We ran r²SCAN+rVV10 on a Fm-3m Ca(111)/P63/mmc CaIn2P2(0001) junction, coincidence cell 3 (remark: this method failed a lab check: work of separation) and found that its work of separation is 2.17 J/m².

When a Pm-3m ThRh3(110)/Pnma LaYO3(100) junction is calculated with r²SCAN+rVV10, the shortest distance across is 2.09 Å and the interface dipole is 0.771 eV.

We ran r²SCAN+rVV10 with HSE06 band edges on MoSSe on WTeS (remark: this method failed a lab check: barrier for holes) and found that its hole barrier from the lower sheet into the upper is -0.424 eV.

We ran r²SCAN+rVV10 on a P63/mmc AlTi4N3(0001)/Fd-3m Si(111) junction (remark: this method failed a lab check: work of separation) and found that its work of separation is 3.96 J/m².